When a Sn atom occupying an As lattice site (Sn_As) in tetragonal Ir2SrAs2 (space group No. 139) (1/10 substitution) is calculated with PET-MAD-S 1.6 (machine-learned potential), the ΔE_sub is 0.47 eV.
We ran PBEsol on a Pt atom occupying a Pd lattice site (Pt_Pd) (site 3 of 4) in triclinic BiPd2O4 (space group No. 2) (1/8 substitution) and found that its ΔE_sub is 0.15 eV.
We ran r2SCAN+SOC on a Se atom occupying a B lattice site (Se_B) in tetragonal W2B (space group No. 140) (1/8 substitution) and found that its ΔE_sub is 4.47 eV.
When a Ge atom occupying a Ga lattice site (Ge_Ga) in rhombohedral GaIr2Ca3 (space group No. 167) (1/4 substitution) is calculated with HSE06, the ΔE_sub is -0.36 eV.
When a Cd atom occupying a Mg lattice site (Cd_Mg) in orthorhombic PdLaMg2 (space group No. 63) (1/12 substitution) is calculated with optPBE-vdW, the ΔE_sub is -0.18 eV.
When a Na atom occupying a Hf lattice site (Na_Hf) in tetragonal Nb2Ti3HfN6 (space group No. 123) (1/4 substitution) is calculated with HSE06 (remark: doubtful: it includes the strain energy of another functional's geometry), the ΔE_sub is 1.98 eV.
When a Pt atom occupying a Ni lattice site (Pt_Ni) (next to 4 Co and 4 Ni) in orthorhombic Ni5Co5Y2 (space group No. 47) (1/10 substitution) is calculated with PET-OMat-S (machine-learned potential), the ΔE_sub is -0.91 eV.
When a Cl atom occupying a Se lattice site (Cl_Se) (site 1 of 2) in trigonal HgCd2SeTe2 (space group No. 156) (1/6 substitution) is calculated with LDA (remark: doubtful: it includes the strain energy of another functional's geometry), the ΔE_sub is 0.17 eV.
We ran MACE-MPA-0 (machine-learned potential) on a Ni atom occupying a Co lattice site (Ni_Co) in orthorhombic PtCo2Y5 (space group No. 69) (1/8 substitution) and found that its ΔE_sub is -0.29 eV.
We ran HSE06 on an In atom occupying a Ga lattice site (In_Ga) in orthorhombic GaCu4Y (space group No. 65) (1/6 substitution) and found that its ΔE_sub is 0.57 eV.
We ran HSE06 on Te substituting for Se in chalcopyrite AgGaSe2 (space group I-42d) (1 in 16) (remark: doubtful: it includes the strain energy of another functional's geometry) and found that its ΔE_sub is 0.47 eV.
When an I atom occupying a Te lattice site (I_Te) in orthorhombic Y4As3Te (space group No. 47) (1/4 substitution) is calculated with PBEsol (remark: doubtful), the ΔE_sub is 0.85 eV.